Simulation summary

When SrZnSn2O6 (space group P-31m) is calculated with a calculation of effective masses (r²SCAN on HSE06's structure, without spin-orbit coupling), the smallest principal effective mass of holes is 4.11 m0, the hole effective mass in the heaviest direction is 11.23 m0, the energy separation between the highest and second-highest valence bands at the VBM k-point is 0.00 eV, the closest approach in energy of the next band to the lowest conduction band in the vicinity of the CBM is 3.68 eV and the closest approach in energy of the top valence band to the next lower band around the VBM is 0.00 eV.
When LiSrSb (space group No. 62) is calculated with a calculation of effective masses (r²SCAN on HSE06+D3's structure, without spin-orbit coupling), the smallest principal effective mass of holes is 0.18 m0, the hole effective mass in the heaviest direction is 0.75 m0, the energy separation between the highest and second-highest valence bands at the VBM k-point is 0.15 eV, the closest approach in energy of the next band to the lowest conduction band in the vicinity of the CBM is 0.45 eV, the closest approach in energy of the top valence band to the next lower band around the VBM is 0.08 eV and the average effective mass of the heavier carrier (r2SCAN) is 0.45 m0.